{"compound": "solid Ga(C8H14NO)(NMe2)2 (C8H14NO has SMILES CC([O-])=CC(C)=NC(C)C)", "system": "molecular crystal, sp. gr. P21/c, Z(primitive) = 4", "method": "r2SCAN+rVV10//rev-vdW-DF2", "remark": "the same calculation in rev-vdW-DF2 missed its lab check on differences between like compounds", "sublimation energy excluding zero-point and thermal contributions [kJ mol⁻¹]": 127.8, "heat of sublimation at 298 K (approximated as static energy − 2RT) [kJ mol⁻¹]": 122.9}
{"compound": "wurtzite AlN", "system": "hydrogen interstitial complexed with a boron-on-aluminum substitution (Hᵢ–B(Al)), charge +1, atom: N with 1 B at 1.53 Å and 3 Al at 1.95 to 1.99 Å, 1.5 Å from the defect", "method": "HSE06 ΔSCF on r2SCAN geometries", "remark": "such values missed their lab check", "change in nitrogen 1s binding energy from its perfect-crystal value [eV]": 1.39}
{"compound": "fcc Cu(111) junction with an O areal density of 3 × 10¹⁸ m⁻² between the two Cu leads", "system": "layers listed bottom-up, with close-packed rows aligned and the two leads in twin orientation", "method": "PBEsol + Landauer transport", "remark": "the same calculation in r2SCAN missed its lab check on sharp joins of pure metals; an idealized interface", "specific resistance [fΩ m²]": 0.337, "⟨R⟩, average electron reflection probability [%]": 27.3, "Landauer conductance per unit area [×10¹⁵ S/m²]": 0.8101}
{"compound": "Si(nPr)Cl3 adsorbed on bare RuO2(110)", "system": "coverage 0.85 per nm², intact", "method": "r2SCAN+rVV10", "remark": "the slab's magnetism is unchecked; the slab's magnetism is probably much exaggerated; at best metastable, as a reacted form is lower in r2SCAN+rVV10", "distortion energy of the surface on adsorption [eV]": 0.10, "ΔE_def of the adsorbate [eV]": 0.15, "interaction energy of adsorbate and substrate frozen in their adsorbed geometries [eV]": -1.80, "non-local van der Waals contribution to the adsorption energy [eV]": -0.72}
{"compound": "orthorhombic As1 Ge1 Se1", "space_group": "#52", "system": "zinc interstitial (Znᵢ)", "method": "r2SCAN+rVV10", "remark": "this charge state isn't settled", "nearest-neighbor Zn-Se distance (charge state +2) [Å]": 2.42, "nearest-neighbor Zn-Se distance (charge state 0) [Å]": 2.45, "nearest-neighbor Zn-As distance (charge state -2) [Å]": 2.51}
{"compound": "gaseous BMe(PH3)⁻", "system": "doublet, anion of: methyl(phosphine)boron", "method": "ωB97X-D3(BJ)", "B partial atomic charge (Hirshfeld) [e]": -0.51, "q_Hirshfeld(CH₃) [e]": -0.28, "Hirshfeld partial charge on the phosphine ligand [e]": -0.21, "net Hirshfeld spin population at the B site": 0.48, "Hirshfeld spin population on the methyl ligand": 0.09, "integrated Hirshfeld spin density on the phosphine ligand": 0.43}
{"compound": "bare Ta(110)", "system": "ordered monolayer of the carboxylic acid C5H10O2 (R-COOH → RCOO* + ½ H2, R = butyl), 3.72 molecules per nm², 2 per cell", "method": "BEEF-vdW on rev-vdW-DF2 geometries", "remark": "this kind of calculation missed its lab check; such changes were mostly too negative; a carboxylate has bent over, and binds through its carbon too", "coating-induced work function change [eV]": -1.59}
{"compound": "clean a-InGaZnO₄ slab", "system": "N atom (bonded to 2 C and Zr, and to Ga of the surface) of intact adsorbed Zr(NMe2)4, coverage 0.86 × 10¹⁴ cm⁻²", "method": "HSE06 ΔSCF on r2SCAN+rVV10 geometries", "remark": "its lab check passed, but had no case like this; one small patch, and a learned potential made the glass; partly dissociated, with a bond stretched by over 18%", "N 1s core-electron binding energy (CEBE) from the adsorbate-free substrate's vacuum level on a scale anchored to one measured line [eV]": 404.12}
{"compound": "Sc in place of Ga paired with a vacancy of N at the 180° domain wall on (10-10) in wurtzite GaN", "system": "the zigzag inversion boundary IDB*, charge +1, defect at (0.333, 0.667, 0) and (-0.333, 0.333, 0) of the non-polar parent's cell, one defect per 99 Å² of wall, wall moving held flat", "method": "r2SCAN+rVV10", "remark": "not checked against measurements", "domain-wall propagation barrier in the absence of the defect, at equal wall area [eV]": 3.439}
{"compound": "aqueous cleavage of the Si-N bond of SiF3-N(SiH3)2 (a cluster model of silicon nitride) by water (helped by NH4⁺)", "system": "3 additional explicit H₂O, etchant at 1 mol L⁻¹, associative reaction path", "method": "ωB97M-V/C-PCM//B3LYP-D4", "remark": "this method missed its lab check", "free energy of the pre-reaction complex with respect to the isolated reactants at 25 °C [kJ mol⁻¹]": 37.7, "Gibbs energy of activation Δ‡G for TS1 measured from the isolated reactants (formation of the Si-O bond, 25 °C) [kJ mol⁻¹]": 49.2, "Gibbs free energy of the first intermediate (adduct) relative to the separated reactants at 25 °C [kJ mol⁻¹]": 31.5, "G(INT2, adduct) − G(separated reactants) at 25 °C [kJ mol⁻¹]": 32.8, "ΔG(separated reactants → H-transfer TS3) at 25 °C [kJ mol⁻¹]": 54.2, "free energy of adduct intermediate IM3 with respect to the isolated reactants at 25 °C [kJ mol⁻¹]": 22.0}
{"compound": "oxidation of the Ge–Si bond in the SiGe cluster model Ge(SiH₃)₃-SiH₃ by H₂O₂ in aqueous solution", "system": "oxidation by a one-step mechanism, 1 mol dm⁻³ etchant, 3 explicit water molecules added", "method": "ωB97M-V/C-PCM//B3LYP-D4", "remark": "this method missed its lab check; the change with temperature is unreliable; ωB97M-V's barriers for Ge and SiGe are far above those from measured etch rates", "log10 k (Eyring, per bond, k in s⁻¹, 80 °C, 1 M etchant)": -8.9}
{"compound": "Al atom inserted into amorphous Zn₂SiO₄", "system": "most stable site in each amorphous cell, cell-averaged", "method": "r2SCAN+rVV10 on r2SCAN geometries", "remark": "not checked against measurements; a learned potential made the glass; charge or spin leaves the guest in some cells; a charge between them is left out, as it didn't stay on the guest", "(+3/+1) transition level above the valence band [eV]": 2.10}
{"compound": "Sn-doped t-HfO₂ (P42/nmc) with 3.12% cation substitution and 3.12% of O sites vacant, the vacancies left uncompensated", "system": "no applied stress, one SQS realization with cell contents Hf₃₁SnO₆₂", "method": "r2SCAN+rVV10", "cell volume divided by the number of cation sites [Å³]": 33.08}
{"compound": "4H-SiC", "system": "carbon-site vacancy complexed with a titanium-on-silicon substitution (V(C)–Ti(Si)), hexagonal C site plus cubic (k) Si site, M(q = +1) = 1 μ_B, M(q = 0) = 0 μ_B", "method": "DD-r2SCAN", "remark": "the spin is unsure; a lower electronic state was found; such values missed their lab check", "reorganization energy in charge state +1, from the optimized geometry of charge state 0 [eV]": 0.46, "S (q = +1, from the q = 0 geometry)": 9.6, "energy of the effective phonon mode at charge +1, 1D configuration coordinate for the +1/0 transition [meV]": 43, "reorganization energy in charge state 0, from the optimized geometry of charge state +1 [eV]": 0.46, "S (q = 0, from the q = +1 geometry)": 9.0, "energy of the effective phonon mode at charge 0, 1D configuration coordinate for the +1/0 transition [meV]": 45}
{"compound": "an O vacancy near the interface of monoclinic HfO2(001) on amorphous SiO2", "system": "6.0 Å into the amorphous SiO2 from interface 1, total charge 0, reaction: Si-Si + a free H atom → Si• + H-Si, or a bridge of H", "method": "RPBE", "remark": "one path at one site in one model; not checked against measurements", "energy of the initial state relative to the neutral site alone and a free H atom [eV]": 0.14, "energy of the transition state relative to the neutral site alone and a free H atom [eV]": 0.28, "energy of the final state relative to the neutral site alone and a free H atom [eV]": -0.64}
{"compound": "diamond (C)", "system": "fluorine on a lattice site (F(C)), charge 0, spin 3/2, about C3v symmetry, nucleus: C with 4 C at 1.53 to 1.55 Å, 2.31 Å from the atom with the most spin, mean of 3 alike", "method": "HSE06", "remark": "a state with opposed spins is lower; not HSE06's ground state", "A(¹³C) principal value (smallest in magnitude) [MHz]": 15.2, "principal ¹³C hyperfine coupling constant of intermediate magnitude [MHz]": 15.2, "principal ¹³C hyperfine coupling constant of largest magnitude [MHz]": 20.8, "core polarisation term of the ¹³C isotropic HFCC [MHz]": -1.48}
{"compound": "gaseous InMe3(NHMe2)", "system": "name: (dimethylamine)trimethylindium", "method": "ωB97X-D3(BJ)", "In partial atomic charge (Hirshfeld) [e]": 0.47, "charge per CH3 ligand (Hirshfeld) [e]": -0.24, "Hirshfeld charge on the dimethylamine ligand [e]": 0.25}
{"compound": "a-Al₂O₃ slab with 7.2 surface OH per nm²", "system": "reaction ZnEt2 → ZnEt* + Et* (ZnEt2 = diethylzinc), 1.11 nm² supercell, gas pressure 10 Pa", "method": "transition-state theory on HSE06-D3(BJ)//r2SCAN+rVV10", "remark": "r2SCAN+rVV10 missed its lab check on sticking probabilities; a higher saddle may lie on the way; a lower path may exist; one patch of a glass that a learned potential made; other bonds change too; the product can fall back, so it assumes a further step that takes 1 s; the product is barely a minimum; the slab has a lower form; with estimated vibrations", "log10 of the net rate per site in s⁻¹ at 150 °C, ignoring competing reactions": -14.8, "log10 of the net rate per site in s⁻¹ at 250 °C, ignoring competing reactions": -14.6, "log10 of the net rate per site in s⁻¹ at 350 °C, ignoring competing reactions": -14.6, "log10 of the net rate per site in s⁻¹ at 450 °C, ignoring competing reactions": -14.5}
{"compound": "tetragonal Hf2 Si1", "space_group": "#140", "system": "off-center N on the Si site", "method": "r2SCAN + defect scattering theory", "remark": "not checked against measurements", "average residual resistivity per at.% over crystal directions, dilute limit [μΩ cm per at.%]": 14.4, "residual resistivity increase per at.% of defects along [100], dilute limit [μΩ cm per at.%]": 16.7, "out-of-plane (c-axis) residual resistivity per at.%, dilute limit [μΩ cm per at.%]": 9.82}
{"compound": "gas-phase reaction Ti(NMe2)(OMe)3 → Ti(NMe2)(OMe)2 + OMe", "method": "r2SCAN-D4//PBE0-D3(BJ)", "remark": "not checked against measurements", "bond-breaking enthalpy at 298 K [kJ mol⁻¹]": 397.2}
{"compound": "buckled-dimer p(2×2) phase of the clean Si₀.₅Ge₀.₅ (100) face", "system": "(tert-butyl)phosphine adsorbed, 1.22 nm² periodic slab model", "method": "transition-state theory on HSE06-D3(BJ)//r2SCAN+rVV10", "remark": "not checked against measurements; one random arrangement of the alloy", "Arrhenius desorption activation energy of the intact molecule at 250 °C [eV]": 1.85, "log10 of the rate coefficient for molecular desorption in s⁻¹ at 150 °C": -4.7, "log10 of the rate coefficient for molecular desorption in s⁻¹ at 250 °C": -0.5, "log10 of the rate coefficient for molecular desorption in s⁻¹ at 350 °C": 2.4, "log10 of the rate coefficient for molecular desorption in s⁻¹ at 450 °C": 4.4}
{"compound": "HfO2", "space_group": "Pca21", "system": "C on O's site next to a vacancy of O, in the lowest form on its migration path", "method": "HSE06", "remark": "a rival form or path lies close; not checked against measurements", "defect relaxation volume in charge state -2 at EF = E_VBM [Å³]": 5.8, "relaxation volume in charge state -2 with the Fermi level at the conduction band minimum [Å³]": 3.0}
{"compound": "BH₃ adsorbed on Mo(110) with an F precoverage of 7.1 nm⁻²", "system": "periodic surface cell of 1.12 square nanometres", "method": "RPBE//rev-vdW-DF2", "remark": "the same calculation in rev-vdW-DF2 missed its lab check on clean surfaces; the layer rearranges into a higher form than its reference, and a lower one may exist", "adsorption energy, with more negative values meaning stronger binding [eV]": -1.56, "shift in adsorption energy vs. the clean surface (positive if weaker) [eV]": 0.88}
{"compound": "pristine Ru(0001)", "system": "tetrakis(dimethylamido)titanium adsorbed on a full inhibitor layer of butanethiol (bound by BuSH → C4H9S* + ½ H2; 5.7 per nm²), 1.57 nm² periodic slab model", "method": "transition-state theory on optB88-vdW//r2SCAN+rVV10", "remark": "not checked against measurements; with estimated vibrations", "log10 of the rate coefficient for molecular desorption in s⁻¹ at 150 °C": 10.5, "log10 of the rate coefficient for molecular desorption in s⁻¹ at 250 °C": 12.2}